Simulation summary

LiBe2MoO4 (space group P2/c) by r2SCAN+U -> largest atomic moment 1.33 μB, magnetisation 0.00 T, lead of parallel spins over the best other order -454 meV per magnetic atom